First-principles data

crystal & method & remark & d$_{NN}$(Zn) at the step foot [angstrom] & net Bader charge at the bottom of the step [e] & absolute Hirshfeld spin moment at the foot of the step [μB] \\
\hline
single Au atom adsorbed at the B step edge (triangular microfacet) of Zn(0001) & r²SCAN+rVV10 & the adatom is metastable, as it's lower once it enters or rearranges the surface & 2.52 & -0.61 & 0.00 \\